Calculated properties

Sc2BiO2 (101) surface [I4/mmm, #139], 10.5 Å slab
functional: HSE06 hybrid DFT
remark: doubtful
average DOS within approximately ±0.2 eV of the Fermi level: 0.080 states/eV per atom

LaAgF4 [P4/mmm, #123]
functional: HISS
calculated VBM–CBM gap: 5.8 eV